Simulation summary

r²SCAN gives the oxygen self-interstitial (O_{i}) in alpha-Al2O3 (most favourable atomic arrangement for each defect charge) (remark: not checked against measurements) a (0/+1) defect level above the top of the valence band of 0.55 eV, a rate of change with pressure of E_T − E_V for the (+1/0) level of -15 meV/GPa and a pressure coefficient of the (+1/0) transition level relative to the conduction band, as depth below the CBM of 64 meV/GPa.
r2SCAN+rVV10 + SOC gives Ag substituting for In in free-standing monolayer InSe (remark: such values missed their lab check) a (-1/0) defect level above the top of the valence band of 1.33 eV, a (-1/0) defect level below the bottom of the conduction band of 0.72 eV, a (0/-1) transition level referenced to vacuum of -4.91 eV, a (-2/-1) defect level above the top of the valence band of 2.06 eV, a (-2/-1) defect level below the bottom of the conduction band of -0.01 eV and a (-1/-2) transition level referenced to vacuum of -4.18 eV.
DD-RSH-CAM gives silicon in an interstitial position (Si_{i}) in monoclinic HfO2 (P2_1/c, no. 14) (remark: a lower state may be missing; this method missed its lab check) a (+2/+4) defect level above the top of the valence band of 4.06 eV, a (+2/+4) defect level below the bottom of the conduction band of 2.72 eV, a (0/+2) defect level above the top of the valence band of 5.47 eV and a (0/+2) defect level below the bottom of the conduction band of 1.32 eV.
HSE gives interstitial W in zinc-blende InP (F-43m) (remark: a lower state may be missing; spin-orbit coupling matters here, and is left out; less sure for a partly filled d or f shell; a charge may not be stable; this method missed its lab check) a (+3/+4) defect level above the top of the valence band of 0.19 eV, a (+3/+4) defect level below the bottom of the conduction band of 1.23 eV, a (+2/+3) defect level above the top of the valence band of 0.41 eV and a (+2/+3) defect level below the bottom of the conduction band of 1.01 eV.
HSE06 + a hydrogenic model with r2SCAN's band mass predicts that Zr on In's site in wurtzite InN (P63mc) (remark: an unsure finite-size correction; less sure for a partly filled d or f shell; this method missed its lab check) has a (0/+1) defect level above the top of the valence band of 0.68 eV and a (0/+1) defect level below the bottom of the conduction band of 0.00 eV.
HSE predicts that CO at an sulfur site in freestanding monolayer 2H-MoS2 (remark: such values missed their lab check) has a (0/+1) defect level above the top of the valence band of -0.03 eV, a (0/+1) defect level below the bottom of the conduction band of 2.25 eV, a (+1/0) transition level referenced to vacuum of -6.40 eV, a (-1/0) defect level above the top of the valence band of 1.43 eV, a (-1/0) defect level below the bottom of the conduction band of 0.79 eV and a (0/-1) transition level referenced to vacuum of -4.95 eV.
G₀W₀@r2SCAN + r2SCAN relaxation energies predicts that titanium incorporated on the hafnium sublattice (TiHf) in ordered Hf0.5Zr0.5O2 (P-1, no. 2) (atomically ordered alloy) (remark: less sure for a partly filled d or f shell; the host's gap may be too narrow; not converged with the cell's size; not checked against measurements) has a (-1/0) defect level above the top of the valence band of 3.94 eV.
HSEsol predicts that Pt on Si's site in α-quartz SiO2 (P3221) (in its lowest form at each charge) (remark: the spin is unsure; not checked against measurements) has a (0/+1) defect level above the top of the valence band of 1.34 eV, a rate of change with pressure of E_T − E_V for the (+1/0) level of 189 meV/GPa and a pressure coefficient of the (+1/0) transition level relative to the conduction band, as depth below the CBM of -85 meV/GPa.
G₀W₀@r2SCAN + r2SCAN relaxation energies predicts that gold incorporated on the silicon sublattice (AuSi) in beta-Si3N4 (remark: spin-orbit coupling matters here, and is left out; less sure for a partly filled d or f shell; the host's gap may be too narrow; not converged with the cell's size; not checked against measurements) has a (-1/0) defect level above the top of the valence band of 1.72 eV and a (-2/-1) defect level above the top of the valence band of 2.73 eV.
r2SCAN+rVV10 with HSE06 band edges + a polaron self-interaction correction predicts that aluminum incorporated on the germanium sublattice (AlGe) in cristobalite-like GeSe2 (I-42d, no. 122) (remark: may be too deep; this method missed its lab check) has a (-1/0) defect level above the top of the valence band of 0.39 eV and a (-1/0) defect level below the bottom of the conduction band of 1.99 eV.
rev-vdW-DF2 gives P on S's site in free-standing monolayer PdS2 (pentagonal) (remark: such values missed their lab check) a (0/+1) defect level above the top of the valence band of -0.18 eV, a (0/+1) defect level below the bottom of the conduction band of 1.48 eV, a (+1/0) transition level referenced to vacuum of -5.96 eV, a (-1/0) defect level above the top of the valence band of 1.05 eV, a (-1/0) defect level below the bottom of the conduction band of 0.25 eV and a (0/-1) transition level referenced to vacuum of -4.73 eV.
DD-RSH-CAM gives interstitial Si in wurtzite AlN (P63mc) (remark: a lower state may be missing; this method missed its lab check) a (0/+2) defect level above the top of the valence band of 4.34 eV, a (0/+2) defect level below the bottom of the conduction band of 2.05 eV, a (-1/0) defect level above the top of the valence band of 4.56 eV, a (-1/0) defect level below the bottom of the conduction band of 1.84 eV, a (-2/-1) defect level above the top of the valence band of 5.29 eV and a (-2/-1) defect level below the bottom of the conduction band of 1.10 eV.
rev-vdW-DF2 gives the Se adatom at the S surface of suspended single-layer Janus 2H-WSSe (remark: such values missed their lab check) a (0/+1) defect level above the top of the valence band of -0.28 eV, a (0/+1) defect level below the bottom of the conduction band of 2.03 eV, a (+1/0) transition level referenced to vacuum of -5.92 eV, a (-1/0) defect level above the top of the valence band of 2.02 eV, a (-1/0) defect level below the bottom of the conduction band of -0.28 eV and a (0/-1) transition level referenced to vacuum of -3.62 eV.
r²SCAN gives a carbon divacancy (VC–VC) in 4H-SiC (most favourable atomic arrangement for each defect charge) (remark: its two charges lie on unlike sites or axes; not checked against measurements) a (0/+1) defect level above the top of the valence band of 1.37 eV, a rate of change with pressure of E_T − E_V for the (+1/0) level of 4 meV/GPa and a pressure coefficient of the (+1/0) transition level relative to the conduction band, as depth below the CBM of -2 meV/GPa.
r2SCAN+rVV10 + SOC predicts that Pd on Pt's site beside a vacancy of Se in free-standing monolayer 1T-PtSe2 (remark: such values missed their lab check) has a (-2/-1) defect level above the top of the valence band of 2.05 eV, a (-2/-1) defect level below the bottom of the conduction band of -0.65 eV and a (-1/-2) transition level referenced to vacuum of -3.70 eV.
r²SCAN gives an added Sn atom in a-SiO2 (energetically preferred site of each cell, arithmetic mean over cells) (remark: not checked against measurements; a learned potential made the glass) a (+1/+2) defect level above the top of the valence band of 2.46 eV and a (0/+1) defect level above the top of the valence band of 3.57 eV.
G₀W₀@r2SCAN + r2SCAN relaxation energies gives arsenic incorporated on the oxygen sublattice (AsO) in cubic Y2O3 (remark: an unsure finite-size correction; the host's gap may be too narrow; not converged with the cell's size; not checked against measurements) a (+3/+5) defect level above the top of the valence band of 2.03 eV and a (+1/+3) defect level above the top of the valence band of 2.27 eV.
G₀W₀@r2SCAN + r2SCAN+rVV10 relaxation energies gives fluorine incorporated on the nitrogen sublattice (FN) in h-BN (remark: the host's gap may be too narrow; not converged with the cell's size; not checked against measurements) a (-1/0) defect level above the top of the valence band of 5.47 eV.
HSE predicts that arsenic incorporated on the oxygen sublattice (AsO) in zircon (ZrSiO4) (remark: an unsure finite-size correction; the host's gap may be too narrow; not checked against measurements) has a (+3/+5) defect level above the top of the valence band of 2.51 eV and a (+3/+5) defect level below the bottom of the conduction band of 3.93 eV.
r2SCAN+rVV10 + SOC gives single W vacancy in a freestanding WSi2N4 monolayer (remark: such values missed their lab check) a (-1/0) defect level above the top of the valence band of 0.99 eV, a (-1/0) defect level below the bottom of the conduction band of 1.23 eV, a (0/-1) transition level referenced to vacuum of -4.22 eV, a (-2/-1) defect level above the top of the valence band of 1.92 eV, a (-2/-1) defect level below the bottom of the conduction band of 0.31 eV and a (-1/-2) transition level referenced to vacuum of -3.29 eV.
r2SCAN+rVV10 predicts that Y adatom on free-standing monolayer 2H-MoSe2 (remark: the same atoms are lower as another defect; such values missed their lab check) has a (0/+1) defect level above the top of the valence band of 1.01 eV, a (0/+1) defect level below the bottom of the conduction band of 0.56 eV, a (+1/0) transition level referenced to vacuum of -4.57 eV, a (-1/0) defect level above the top of the valence band of 1.83 eV, a (-1/0) defect level below the bottom of the conduction band of -0.25 eV and a (0/-1) transition level referenced to vacuum of -3.75 eV.
r2SCAN+rVV10 + SOC predicts that vanadium on W's site in free-standing monolayer WSe2 (2H) under 2% biaxial compression (remark: a carrier spreads over the cell; such values missed their lab check) has a (-1/0) defect level above the top of the valence band of 0.42 eV, a (-1/0) defect level below the bottom of the conduction band of 1.00 eV and a (0/-1) transition level referenced to vacuum of -4.60 eV.
DD-RSH-CAM + a hydrogenic model with r2SCAN's band mass gives magnesium incorporated on the indium sublattice (MgIn) in zinc-blende InAs (F-43m, no. 216) (remark: spin-orbit coupling matters here, and is left out; this method missed its lab check) a (-1/0) defect level above the top of the valence band of 0.02 eV and a (-1/0) defect level below the bottom of the conduction band of 0.51 eV.
DD-PBE0 on r2SCAN geometries predicts that an added Al atom in a-Al2SiO5 (energetically preferred site of each cell, arithmetic mean over cells) (remark: not checked against measurements; a learned potential made the glass; a charge between them is left out, as it didn't stay on the guest) has a (+1/+3) defect level above the top of the valence band of 4.97 eV.
r2SCAN with HSE06 band edges gives gadolinium incorporated on the yttrium sublattice (GdY) in rhombohedral YOF (remark: the carriers may be the host's own; a charge may not be stable; the host's gap may be too narrow; the carriers probably lie mostly on the host's atoms; 4f levels left out) a (-1/0) defect level above the top of the valence band of 6.20 eV, a (-1/0) defect level below the bottom of the conduction band of 0.44 eV, a (-2/-1) defect level above the top of the valence band of 6.31 eV and a (-2/-1) defect level below the bottom of the conduction band of 0.33 eV.
DD-RSH-CAM + a hydrogenic model with r2SCAN's band mass predicts that phosphorus incorporated on the germanium sublattice (PGe) in tetragonal GeO2 (remark: the host's gap may be too wide; this method missed its lab check) has a (0/+1) defect level above the top of the valence band of 5.21 eV and a (0/+1) defect level below the bottom of the conduction band of 0.02 eV.
G₀W₀@r2SCAN + r2SCAN+rVV10 relaxation energies gives aluminum in an interstitial position (Al_{i}) in ZnTe (F-43m, no. 216) (remark: a lower state may be missing; the guest may have taken a host atom's site; spin-orbit coupling matters here, and is left out; a charge may not be stable; not converged with the cell's size; not checked against measurements) a (-1/+1) defect level above the top of the valence band of 2.46 eV.
DD-RSH-CAM gives fluorine in an interstitial position (F_{i}) in β-Ga2O3 (remark: a lower state may be missing; the guest may have taken a host atom's site; the host's gap may be too wide; this method missed its lab check) a (+1/+2) defect level above the top of the valence band of 2.22 eV, a (+1/+2) defect level below the bottom of the conduction band of 3.54 eV, a (-1/+1) defect level above the top of the valence band of 3.01 eV and a (-1/+1) defect level below the bottom of the conduction band of 2.75 eV.
r2SCAN+rVV10 + SOC gives S-site Sn in free-standing 2H-WS2 single layer (remark: such values missed their lab check) a (-2/-1) defect level above the top of the valence band of 2.19 eV, a (-2/-1) defect level below the bottom of the conduction band of -0.48 eV and a (-1/-2) transition level referenced to vacuum of -3.53 eV.
r2SCAN with HSE06 band edges + a hydrogenic model with r2SCAN's band mass predicts that sulfur incorporated on the arsenic sublattice (SAs) in CuAu-ordered Ga0.5Al0.5As (P-4m2, no. 115) (atomically ordered alloy) (remark: this method missed its lab check) has a (0/+1) defect level above the top of the valence band of 1.83 eV and a (0/+1) defect level below the bottom of the conduction band of 0.02 eV.
DD-RSH-CAM predicts that silicon incorporated on the nitrogen sublattice (SiN) in ordered Sc0.125Al0.875N (Cm, no. 8) (ordered alloy, Wyckoff position 2a, coordinated by 4 Al at an average distance of 1.94 Å) (remark: a charge may not be stable; an unsure finite-size correction; the carriers may be the host's own; this method missed its lab check) has a (+5/+7) defect level above the top of the valence band of 0.23 eV and a (+5/+7) defect level below the bottom of the conduction band of 5.78 eV.
r2SCAN with HSE06 band edges gives interstitial Ta in B-Nb2O5 (C2/c) (remark: not converged with the cell's size; a lower state may be missing; spin-orbit coupling matters here, and is left out; a charge may not be stable; less sure for a partly filled d or f shell; the host's gap is unsure; the guest may have taken a host atom's site) a (+1/+3) defect level above the top of the valence band of 3.44 eV and a (+1/+3) defect level below the bottom of the conduction band of 0.62 eV.